DFT results

We ran r²SCAN on Ta3GeC2 (space group #194) and found that its formation energy is -0.55 eV per atom.
When La23PtAl72 (space group P-6m2) is calculated with r²SCAN, the formation energy is -0.44 eV per atom.
We ran r²SCAN on Cu8Ga7IrO16 (space group #1) and found that its formation energy is -1.20 eV per atom.
When BaPd2In3 (space group #191) is calculated with r²SCAN, the formation energy is -0.60 eV per atom.
We ran r²SCAN on Mg2Rh3Si (space group #65) and found that its formation energy is -0.77 eV per atom.
We ran r2SCAN+rVV10 on K8Pb3SnCl16 (space group #12) and found that its formation energy is -1.91 eV per atom.
When NaBa3SbO6 (space group #167) is calculated with r²SCAN, the formation energy is -2.52 eV per atom.
When BaCdSiSe4 (space group #40) is calculated with HSE06, the formation energy is -1.17 eV per atom.
We ran r2SCAN+rVV10 on HgZn2S3 (space group Imm2) and found that its formation energy is -0.71 eV per atom.
When Ba3Fe2O6 (space group #139) is calculated with r2SCAN+rVV10, the formation energy is -2.50 eV per atom.
When AgAsSe (space group #62) is calculated with r2SCAN+rVV10, the formation energy is -0.06 eV per atom.
When TiSnO4 (space group #109) is calculated with r²SCAN, the formation energy is -2.55 eV per atom.